{"formula": "Ni5AlP", "sg": "P4/mmm", "case": "slab: large", "xc": "RPBE", "remark": "+0.05 eV on another face", "adsorption energy of O by RPBE [eV]": -0.17}
{"formula": "TaW₃", "sg": "Fm-3m", "case": "(110) surface plane", "xc": "RPBE", "adsorption energy of O by RPBE [eV]": -1.70, "adsorption energy of C by RPBE [eV]": 0.85, "adsorption energy of C less that of O by RPBE [eV]": 2.55}
{"formula": "MnCoNiGe", "sg": "P4/nmm", "case": "(100) surface plane", "xc": "RPBE", "adsorption energy of O by RPBE [eV]": -0.14, "adsorption energy of C by RPBE [eV]": 1.85, "adsorption energy of C less that of O by RPBE [eV]": 1.99}
{"formula": "Co₃Ni₂Pd", "sg": "C2/m", "case": "(001) surface plane, slab: large", "xc": "RPBE", "adsorption energy of O by RPBE [eV]": 0.88}
{"formula": "MnRhPdIn", "sg": "P2₁/m", "case": "(001) surface plane, slab: large", "xc": "RPBE", "adsorption energy of O by RPBE [eV]": 0.90, "adsorption energy of CO by RPBE [eV]": -0.90, "adsorption energy of O less that of CO by RPBE [eV]": 1.80}
{"formula": "MnRhPdGa", "sg": "I-4m2", "case": "(112) surface plane, slab: large", "xc": "RPBE", "adsorption energy of O by RPBE [eV]": 0.34, "adsorption energy of CO by RPBE [eV]": -1.54, "adsorption energy of O less that of CO by RPBE [eV]": 1.88}
{"formula": "Mn₂FeRh₄Sn", "sg": "Pmmn", "case": "(001) surface plane", "xc": "RPBE", "adsorption energy of O by RPBE [eV]": 0.62}
{"formula": "Rh₂Pd₅Au₆Hg₂Cd₁₂", "sg": "Cmmm", "case": "(010) surface plane", "xc": "RPBE", "adsorption energy of O by RPBE [eV]": 2.65, "adsorption energy of OOH by RPBE [eV]": 4.12, "adsorption energy of O less that of OOH by RPBE [eV]": -1.47}
{"formula": "Fe₂Pd₅", "sg": "C2/c", "case": "(201) surface plane", "xc": "RPBE", "adsorption energy of O by RPBE [eV]": -0.05}
{"formula": "ErPt₂", "sg": "Fd-3m", "case": "(311) surface plane", "xc": "RPBE", "adsorption energy of O by RPBE [eV]": -1.77}
{"formula": "Ni2Pd4AgAu3", "sg": "Pmma", "case": "(001) surface", "xc": "RPBE", "adsorption energy of O by RPBE [eV]": 2.58, "adsorption energy of OOH by RPBE [eV]": 4.34, "adsorption energy of O less that of OOH by RPBE [eV]": -1.76}
{"formula": "Mo₄SiB₂", "sg": "Cmmm", "case": "(010) surface plane", "xc": "RPBE", "adsorption energy of O by RPBE [eV]": -0.56}